First-principles data

Task: estimate the r2SCAN+rVV10 result for the Y-Cu-Zn compound Y4Cu3Zn (space group P4/mmm, no. 123).
Answer: density of electronic states g(E) within roughly 0.4 eV on either side of the Fermi level 0.640 states/eV per atom

Q: What does MACE-MPA-0 (machine-learned potential) give for a vanadium dopant on a Nb site (site 2 of 2) in niobium subcarbide (space group Pnma, no. 62) (sublattice concentration 1/16)?
A: The ΔE_sub is 0.11 eV.

Task: estimate the Stillinger-Weber (force field) result for Cd4SeTe4Zn (space group Cm, no. 8).
Answer: volume per atom 31.5 Å^3/atom

Measurements on undoped SiC (2H, P63mc) find a band gap of 3.2 eV.
Task: estimate the GW (G0W0 from HSE06) result for Pd substituting for Si in 2H-SiC (space group P63mc) (1 in 24) (remark: doubtful).
Answer: calculated maximum bandgap in the neighbourhood of the Fermi energy 1.436 eV

Q: What does r2SCAN give for a neutral Ge monovacancy (site 6 of 6) in CGe6Si (space group P1, no. 1) (32-site supercell)?
A: The density of electronic states g(E) within roughly 0.4 eV on either side of the Fermi level is 0.213 states/eV per atom.

Q: What does vdW-DF3-opt2 give for the yttrium tantalate (100) surface (space group Pmn2_1, no. 31) (t_film = 8.9 Å)?
A: The E_vac − E_VBM is 5.43 eV.

Task: estimate the HSEsol result for the (100) surface of Fe2PdNi (space group I4/mmm) (9.0 Å film).
Answer: max. atomic spin moment ms 3.413 Bohr magnetons

Q: What does HSEsol give for a neutral Se monovacancy (site 2 of 4) in tantalum platinum selenide (TaPt3Se8) (space group P-3m1, no. 164) (36-site supercell)?
A: The density of electronic states g(E) within roughly 0.4 eV on either side of the Fermi level is 0.245 states/eV per atom.

Task: estimate the LDA result for neutral antisite Sn on the Se sublattice (site 1 of 3) in Pb4Se3Sn2Te3 (space group P1, no. 1) (24-atom host supercell, chemical potentials taken from the elemental phases) (remark: doubtful: it includes the strain energy of another functional's geometry).
Answer: ΔEf 2.14 eV

Q: What does PBEsol give for a (001)-oriented surface of Ti-Mn-Ir compound Ti5MnIr6 (space group P2/m, no. 10) (t_film = 6.6 Å) (remark: not the ground state)?
A: The electron work function is 4.58 eV.

Task: estimate the WC result for Be2CN4Si (space group I-4, no. 82).
Answer: calculated electronic band gap 3.59 eV

Task: estimate the r2SCAN+D3(BJ) result for Se substituting for I (next to 2 I) in SbI3Cl8 (space group P-1) (16.7% Se).
Answer: net spin magnetic moment per cell 1 Bohr magnetons and max. atomic spin moment ms 0.206 Bohr magnetons

Q: What does r2SCAN give for an Ag dopant on a Cd site (site 1 of 4) in cadmium zinc telluride (Cd4Zn3Te7) (space group R3m, no. 160) (sublattice concentration 1/12)?
A: The ΔE_sub is 1.40 eV.

Q: What does HSE06 give for the (010) surface of Sc2Ge2Se5 (space group Cm) (5.5 Å film)?
A: The electron affinity (EA) is 3.15 eV.

Q: What does r2SCAN+D3(BJ) give for a Ga dopant on a Si site in CdCu2S4Si (space group Pmn2_1, no. 31) (sublattice concentration 1/4)?
A: The ΔE_sub is 0.34 eV.

Q: What does HSE06 give for the N2OZr2 (100) surface (space group C2/m, no. 12) (t_film = 9.5 Å)?
A: The electron affinity (EA) is 2.29 eV.

Task: estimate the r2SCAN result for the ordered AlP0.5As0.5 (11-20) surface (space group R-3m, no. 166) (t_film = 7.2 Å).
Answer: surface energy per unit area 0.66 J m-2

Task: estimate the TASK result for ordered Sr0.25Ca0.75Ag (space group Pmm2, no. 25).
Answer: density of electronic states g(E) within roughly 0.4 eV on either side of the Fermi level 0.495 states/eV per atom

Q: What does PBEsol give for Mn substituting for Sc (next to 3 In, 3 Sb and 2 Sc) in Sc10In3Sb3 (space group P-62m) (1 in 20)?
A: The density of electronic states g(E) within roughly 0.4 eV on either side of the Fermi level is 0.875 states/eV per atom, the degree of spin polarisation around EF is -0.58 %, the net spin magnetic moment per cell is 2.84 Bohr magnetons and the max. atomic spin moment ms is 3.380 Bohr magnetons.

Task: estimate the SCAN result for the ordered MgS0.5Se0.5 (010) surface (space group Pmmn, no. 59) (t_film = 10.6 Å) (remark: doubtful: it includes the strain energy of another functional's geometry).
Answer: surface energy per unit area 0.43 J m-2

Task: estimate the r2SCAN result for Zr2CoNi3Ge3 (space group Amm2).
Answer: theoretical density 8.280 g cm⁻³, average nearest-neighbor distance 2.469 Å, unit cell dimension a 3.928 Å, lattice parameter b 9.991 Å, lattice constant c 6.493 Å and average distance from Ni to its 10 nearest neighbors 2.627 Å

Task: estimate the r2SCAN result for a (11-20)-oriented surface of lanthanum copper sulfide (LaCuS2) (space group P3m1, no. 156) (t_film = 12.1 Å).
Answer: electron affinity (EA) 2.31 eV

Task: estimate the HSE06 result for AgGaHg2S2Se2 (space group Fmm2, no. 42).
Answer: formation energy -0.43 eV/atom

Q: What does r2SCAN+D3(BJ) give for a vanadium dopant on a Si site in CdI2-type silicon disulfide (sublattice concentration 1/9)?
A: The ΔE_sub is -0.40 eV.

Q: What does LDA give for the Y-Rh-Au compound YRhAu2 (space group I4/mmm, no. 139)?
A: The density of electronic states g(E) within roughly 0.2 eV on either side of the Fermi level is 0.297 states/eV per atom, the avg. Fermi velocity vF is 4.581 10⁵ m/s, the modulus of rigidity (Hill average) is 61.68 GPa, the E_VRH is 164.6 GPa, the second-order elastic constant C11 is 219.7 GPa and the second-order elastic constant C12 is 156.7 GPa.

Q: What does PET-OMat-S (machine-learned potential) give for the Hf-Fe-Cu compound Hf5Fe4Cu (space group P4/mmm, no. 123)?
A: The modulus of rigidity (Hill average) is 68.36 GPa, the E_VRH is 178.3 GPa, the second-order elastic constant C11 is 272.6 GPa, the second-order elastic constant C12 is 89.66 GPa, the second-order elastic constant C13 is 99.18 GPa and the second-order elastic constant C33 is 245.3 GPa.

Q: What does HSE12s give for a Si dopant on an Al site in Fe-Zn-Al compound Fe2ZnAl (space group P4/mmm, no. 123) (sublattice concentration 1/8)?
A: The density of electronic states g(E) within roughly 0.4 eV on either side of the Fermi level is 0.265 states/eV per atom, the degree of spin polarisation around EF is -33.09 %, the net spin magnetic moment per cell is 45.88 Bohr magnetons and the max. atomic spin moment ms is 3.168 Bohr magnetons.

Q: What does MACE-MPA-0+D3(BJ) (machine-learned potential) give for tin bismuth lead oxide (SnBi2PbO6) (space group R3, no. 146)?
A: The formation energy is -1.51 eV/atom.

Q: What does HSE06 give for a Ti dopant on an Y site in Y-Zn-Ga compound YZn6Ga2 (space group P4/mmm, no. 123) (sublattice concentration 1/4)?
A: The ΔE_sub is 2.43 eV.

Task: estimate the r2SCAN result for Ga5ScN6 (space group C2/m).
Answer: hole effective mass (harmonic mean over directions) 0.609 m_e

Task: estimate the r2SCAN result for a (001)-oriented surface of Sc-Au-Ga compound Sc3Au2Ga4 (space group C2/m, no. 12) (t_film = 21.9 Å).
Answer: surface energy per unit area 1.13 J m-2

Task: estimate the HSE06 result for the Al4AsGaP4 (010) surface (space group Imm2, no. 44) (t_film = 9.7 Å).
Answer: surface energy per unit area 0.96 J m-2